C diffusion along the Σ3 (110) twist grain boundary in bcc Mo was studied in r²SCAN (remark: this method missed its lab check), where its segregation energy from its most stable site in bulk Mo (negative if bound) equals -1.27 eV.